Calculated properties

Calculations on InAlO3 (space group C2/m) with HSE06@PBE yield a calculated Eg of 3.99 eV. With TPSS, we obtain for a (001)-oriented surface of Si (space group C2/m) (H-terminated 14.1 Å slab) an EA of 4.00 eV. Experiment gives MgO (Fm-3m) an ionisation energy of 6.7 eV (MIES). With HSE, we obtain for the (001) surface of MgO (space group Fm-3m) (12.7 Å film) an E_vac − E_VBM of 6.38 eV. With PET-OMat-S (machine-learned potential), we obtain for a neutral Sn vacancy in SnSi3Ge4 (space group P-43m) (32-atom cell, from the pure elements) a defect formation enthalpy ΔHf of 2.31 eV. Calculations on neutral interstitial copper (Cu_i) in ordered NbAs0.5P0.5 (space group Imm2) (36-atom host supercell, chemical potentials taken from the elemental phases) with PET-OMat-S (machine-learned potential) yield a defect formation enthalpy ΔHf of 1.87 eV. Calculations on AlB2 (space group P6/mmm) with GGA-PBE yield a calculated Eg of 0.00 eV. Calculations on CoNi3Al4 (space group R-3m) with GGA-PBEsol yield an average DOS within approximately ±0.4 eV of the Fermi level of 0.518 states/eV per atom. Calculations on a (100)-oriented surface of NbP2 (space group C2/m) (7.7 Å thick) with GGA-PBEsol yield a workfunction of 3.83 eV.